Task: estimate the r2SCAN+rVV10 result for In1 K1 P1 (C2/m, no. 12).
Answer: formation enthalpy -0.5 eV/atom

Q: What does HSE06 give for Ca3 Ga2 N4 (C2/m, no. 12)?
A: The calculated bandgap is 2.1 eV.

Task: estimate the r2SCAN+U result for NaFe(AsO4)F (C2/c).
Answer: valence-band separation Ev1 − Ev2 within the VBM spin channel 0.09 eV

Q: What does r2SCAN give for In1 Mg1 (P4/mmm, no. 123)?
A: The ωp is 9.53 eV, the Fermi-surface rms average of vF is 14.7 ×10⁵ m/s, the product of electrical resistivity ρ and carrier mean free path λ is 8.22 ×10⁻¹⁶ Ω m², the lowest plasma frequency ωp is 9.11 eV, the largest principal value of ωp is 9.73 eV and the ρ × λ (best axis) is 7.96 ×10⁻¹⁶ Ω m².

Q: What does r2SCAN with spin–orbit coupling give for Mg3Sb2 (Ia-3)?
A: The band gap Eg including spin-orbit coupling (r2SCAN) is 1.41 eV.
When Mg3Sb2 (hexagonal, P-3m1) is measured, the band gap is 0.82 eV.

Task: estimate the HSE06 result for NiS6F2 (C2/m).
Answer: calculated smallest direct gap 2.51 eV

Task: estimate the r2SCAN+rVV10 shifted to the HSE06 gap result for C₁₃H₁₆N₄O₂ (P2₁2₁2, no. 18).
Answer: threshold energy for direct absorption of 1 per micrometer 4.96 eV, calculated offset of the absorption onset above the band gap 0.01 eV, threshold energy for direct absorption of 10 per micrometer 5.62 eV, direct optical absorption coefficient α at λ = 589 nm 0.00 per μm and theoretical maximum power conversion efficiency of a 0.5 μm thick solar cell from direct absorption 0.0 %

Q: What does r2SCAN with spin–orbit coupling give for Ba2 Ga1 O5 Y1 (P2₁/c, no. 14)?
A: The SOC-induced valence-band spin splitting is 0.00 meV, the VB spin-splitting coefficient α is 0.00 eV Å, the spin-splitting energy ΔE (CB) is 0.00 meV and the spin-splitting parameter α of the conduction band is 0.00 eV Å.

Q: What does r2SCAN+rVV10 give for USb (Pm-3m)?
A: The Fermi-level DOS projected onto U 6d orbitals (per eV per U atom) is 0.069, the Fermi-level DOS projected onto U 5f orbitals (per eV per U atom) is 0.33, the Fermi-level DOS projected onto Sb 5s orbitals (per eV per Sb atom) is 0.001 and the Fermi-level DOS projected onto Sb 5p orbitals (per eV per Sb atom) is 0.065.

Q: What does r2SCAN give for Ge2 Hf6 Ni1 (P6̄2m, no. 189)?
A: The imaginary part of the interband dielectric function at 0.5 eV is 69, the imaginary part of the interband dielectric function at 0.75 eV is 43, the imaginary part of the interband dielectric function at 1 eV is 23, the imaginary part of the interband dielectric function at 1.25 eV is 19, the imaginary part of the interband dielectric function at 1.5 eV is 24 and the imaginary part of the interband dielectric function at 2 eV is 22.

Q: What does r2SCAN give for As1 Au1 Sb2 (Cm, no. 8)?
A: The number of 4s electrons per arsenic atom in filled states is 1.8, the mean energy of the filled arsenic 4s states measured from the Fermi level is -11.03 eV, the number of 4p electrons per arsenic atom in filled states is 3.5 and the mean energy of the filled arsenic 4p states measured from the Fermi level is -3.57 eV.

Q: What does r2SCAN+U give for Mn1 O4 Pb2 (P4̄2₁c, no. 114)?
A: The formation enthalpy is -1.6 eV/atom.

Task: estimate the r2SCAN result for BiAlO4 (Cmmm).
Answer: magnitude of the Al quadrupole coupling constant 5.99 MHz and highest nuclear quadrupole resonance frequency of aluminum 1.80 MHz

Q: What does r2SCAN shifted to the HSE06 gap with spin–orbit coupling give for Br2 Cs3 I1 (P3̄m1, no. 164)?
A: The n∞ is 1.65, the ion-clamped dielectric constant is 2.74, the RI at 589 nm is 1.68, the long-wavelength refractive-index anisotropy is 0.003, the 589 nm birefringence is 0.003 and the Abbe value is 31.

Q: What does r2SCAN give for Hf5 Rh4 V1 (P4/mmm, no. 123)?
A: The nearest-neighbour bond length d(Hf–Rh) is 2.79 Å and the nearest-neighbour bond length d(Hf–V) is 2.85 Å.

Task: estimate the r2SCAN result for In9 Sc2 Y1 (P4/mmm, no. 123).
Answer: CIELAB lightness 87, a* -1, b* (CIELAB color) 6 and C*ab 6

Task: estimate the r2SCAN+rVV10 result for WSeS (P-3m1).
Answer: hole effective mass in the ab plane 0.67 m_0 and effective mass of holes in the c direction 1.6 m_0

Q: What does r2SCAN give for B1 Ge3 H4 N1 O8 (P1̄, no. 2)?
A: The average Bader charge of N is -1.17 e, the average Bader charge of H is 0.51 e, the average Bader charge of Ge is 2.52 e, the average Bader charge of B is 2.44 e and the average Bader charge of O is -1.36 e.

Q: What does r2SCAN give for Sb-121 Mossbauer data on Li1 O8 Sb1 Ta2 (Cmmm, no. 65)?
A: The Sb isomer shift relative to InSb is 8.68 mm/s, the antimony nuclear quadrupole coupling e²Qq is -5.51 mm/s, the Vzz at the Sb nucleus is 12.6 ×10²¹ V/m² and the quadrupole asymmetry parameter for antimony is 0.06.

Task: estimate the r2SCAN result for Fe1 Si1 V6 (Pm3̄, no. 200).
Answer: logarithmic derivative of the magnetic moment with respect to volume 6.82 and modulus of hydrostatic compression 192 GPa

Q: What does r2SCAN+rVV10 give for Cu2 Sn1 Te3 (Imm2, no. 44)?
A: The Fermi-level DOS projected onto Cu 3d orbitals (per eV per Cu atom) is 0.049, the Fermi-level DOS projected onto Sn 5s orbitals (per eV per Sn atom) is 0.025, the Fermi-level DOS projected onto Sn 5p orbitals (per eV per Sn atom) is 0.014, the Fermi-level DOS projected onto Te 5s orbitals (per eV per Te atom) is 0.003 and the Fermi-level DOS projected onto Te 5p orbitals (per eV per Te atom) is 0.081.

Q: What does r2SCAN give for BaCuZnGa2 (I-4m2)?
A: The reflectance at 450 nm is 51 %, the reflectance at 550 nm is 49 %, the reflectance at 633 nm is 57 % and the reflectance at 650 nm is 58 %.

Task: estimate the r2SCAN result for Ca3 N2 Sn3 Sr4 (Cmmm, no. 65).
Answer: Vzz at the N nucleus 1.74 ×10²¹ V/m², quadrupole asymmetry parameter for nitrogen 0.33, magnitude of the N quadrupole coupling constant 0.858 MHz and highest nuclear quadrupole resonance frequency of nitrogen 0.715 MHz

Task: estimate the HSE06 result for La2 O6 Se1 (C2/c, no. 15).
Answer: calculated smallest direct gap 5.40 eV and calculated electronic band gap Eg with SOC included 5.24 eV